Compound; Symmetry; Method; Total magnetic moment per atom [μB per atom]
Ti3Te2; I4/mmm; r²SCAN+D4; 0.00
CsAl2S3Br; C2; r²SCAN+rVV10; 0.00